We ran rMS-RPBEl on Cr3MnGa2 (space group P4mm) and found that its density of states within about 0.4 eV of the Fermi level is 0.738 states/eV per atom.

We ran mBEEF on MoNbSe$_8$W$_2$ (space group Cm, monoclinic) and found that its density of states within about 0.4 eV of the Fermi level is 0.276 states/eV per atom.

When Hf incorporated on the Ta sublattice (site 2 of 3) in Mo$_4$Ta$_3$Ti (space group P4/mmm, tetragonal) (1 out of 12) is calculated with HSE06, the density of states within about 0.4 eV of the Fermi level is 0.903 states/eV per atom.

We ran r2SCAN+rVV10 on B incorporated on the C sublattice in C$_4$NbTa$_4$ (space group I4/m, tetragonal) (1 out of 16) and found that its density of states within about 0.4 eV of the Fermi level is 0.334 states/eV per atom.

We ran HSE06 on the neutral Ni vacancy in Ni$_4$PdPt (space group F$\bar{4}$3m, cubic) (24-atom simulation cell) (remark: doubtful: the run may have ended in a false, metastable or unconverged electronic or spin state) and found that its density of states within about 0.4 eV of the Fermi level is 0.316 states/eV per atom, its spin polarisation near the Fermi level is -33.90 %, its net spin moment of the cell is 15.61 μB and its largest spin moment on one atom is 1.104 μB.

We ran HSE06 on neutral antisite Ca on the Ir sublattice in CaIrMg$_4$ (space group Pmma, orthorhombic) (24-atom simulation cell) and found that its density of states within about 0.4 eV of the Fermi level is 0.472 states/eV per atom.

When neutral antisite Sc on the La sublattice in Ga$_2$LaSc (space group Fm$\bar{3}$m, cubic) (32-atom simulation cell) is calculated with rev-vdW-DF2, the density of states within about 0.4 eV of the Fermi level is 0.640 states/eV per atom.

When Ni10Sn3 (space group P63/m) is calculated with PBEsol, the density of states within about 0.4 eV of the Fermi level is 1.178 states/eV per atom.

When NbNiAl2 (space group P4/mmm) is calculated with r2SCAN+rVV10, the density of states within about 0.4 eV of the Fermi level is 0.388 states/eV per atom.

When Sb substituting for Al in gamma′-Ni3Al (space group Pm-3m) (1 in 8) is calculated with r²SCAN, the density of states within about 0.4 eV of the Fermi level is 0.607 states/eV per atom, the spin polarisation near the Fermi level is -47.27 % and the largest spin moment on one atom is 0.359 μB.

We ran PBEsol on Zn incorporated on the Pt sublattice in AlCuPt$_2$ (space group P4/mmm, tetragonal) (1 out of 16) and found that its density of states within about 0.4 eV of the Fermi level is 0.213 states/eV per atom.

When C$_5$Ca$_4$FeMn$_2$ (space group C2/m, monoclinic) is calculated with r²SCAN, the density of states within about 0.4 eV of the Fermi level is 0.409 states/eV per atom, the spin polarisation near the Fermi level is -58.83 % and the largest spin moment on one atom is 3.087 μB.

We ran vdW-DF3-opt1 on a neutral Sc interstitial in ScAsTe (space group P4/nmm) (24-atom cell) and found that its density of states within about 0.4 eV of the Fermi level is 0.193 states/eV per atom.

When the neutral Cu vacancy (site 6 of 8) in Al$_3$Cu$_8$Ru (space group P3m1, trigonal) (36-atom simulation cell) is calculated with PBEsol, the density of states within about 0.4 eV of the Fermi level is 0.390 states/eV per atom.

We ran r²SCAN on W incorporated on the Sn sublattice in Cu3Au-type Pt$_3$Sn (1 out of 8) and found that its density of states within about 0.4 eV of the Fermi level is 0.426 states/eV per atom.

We ran r²SCAN on neutral antisite La on the Cu sublattice in Cu$_2$La$_5$Pd (space group Fmmm, orthorhombic) (32-atom simulation cell) and found that its density of states within about 0.4 eV of the Fermi level is 1.079 states/eV per atom.